yttrium orthoaluminate (YAlO3) [Pnma, #62] by rSCAN → computed width of the largest electronic gap close to EF 6.236 eV, computed highest occupied to lowest unoccupied eigenvalue gap 6.236 eV
ordered Sr0.75Ca0.25O3 [C2, #5] by MACE-MPA-0 (machine-learned potential) → polycrystalline shear wave velocity 2.434 km/s, ΘD (elastic) 336.2 K